Q: What does DFT-PBEsol give for the band of the rock of SiH2 bonded to Cl and Si (mixed with the motion of the slab's own bonds; one mode per cell) at the reacting site after the step SiH2Cl2(g) → SiH2Cl* + Cl* (at an adatom and the nearest rest atom (bare Si and bare Si)) on clean Si(111)-2×2 with adatoms (slab model with a cell area of 1.5 nm²) (remark: the product may have lower forms)?
A: The harmonic frequency is 456 cm⁻¹.

Task: estimate the rev-vdW-DF2 result for the band of the rock of CH3 bonded to N (the lower in wavenumber of 2 such; 4 modes per cell) at the reacting site after the step O-H* + Hf(NEtMe)4 → O-Hf(NEtMe)3* + HNEtMe on a-SiO2 (4.1 OH/nm²) (slab model with a cell area of 1.5 nm²) (remark: such values missed their lab check in r2SCAN+rVV10; one small patch, and a learned potential made the glass; the product may have lower forms).
Answer: harmonic band position averaged over modes with intensities as weights 1102 cm⁻¹